First-principles data

A neutral Pd vacancy (site 3 of 3) in Ca2Pd3AuSi4 [P-4m2] (40-atom cell, from the pure elements) was studied in HSE (remark: doubtful: it includes the strain energy of another functional's geometry), where its defect formation enthalpy ΔHf equals 2.09 eV. Within r²SCAN, FePt2Ni6(001) surface [C2/m] (21.6 Å thick) is found to have a net magnetization of 0.92 Bohr magnetons per atom. Zn substituting for Al (site 2 of 3) in In2GaAl3As6 [P1] (1 in 12) was studied in HSE, where its computed widest band gap in the vicinity of the Fermi level equals 1.422 eV and its computed energy gap between occupied and unoccupied states equals 0.000 eV. L21 VNi2Ga(110) surface (4.0 Å thick) was studied in PET-OMat-S (machine-learned potential), where its surface energy γ equals 1.70 J m⁻². Within HSE06+D3(BJ), ordered In0.5Ga0.5Se0.75Te0.25 [Pm] is found to have a computed VBM–CBM gap of 1.08 eV. MgVN2(11-20) surface [R-3m] (4.3 Å thick) was studied in r²SCAN+D3(BJ)-ATM (remark: doubtful: it includes the strain energy of another functional's geometry), where its surface energy γ equals 2.68 J m⁻². Within BEEF-vdW, TiSi [Cmmm] is found to have a DOS near EF (about ±0.4 eV) of 0.621 states/eV per atom. A Sb substitutional on Bi in BiTeO3I [P21/c] (1/4 substitution) was studied in MACE-MPA-0 (machine-learned potential) (remark: doubtful: it includes the strain energy of another functional's geometry), where its substitution energy E_sub equals 0.35 eV.